We ran HSE06 ΔSCF on r2SCAN+rVV10 geometries on a Mg atom (bonded to 2 C, and to 2 O of the surface) of intact adsorbed MgCp2 on clean anatase TiO<sub>2</sub>(101) (0.86 nm⁻² coverage) (remark: not checked against measurements; partly dissociated, with a bond stretched by over 18%) and found that its Mg 2p3/2 CLS relative to Mg with 10 C neighbors in gaseous Mg(C5H5)2 is -0.84 eV.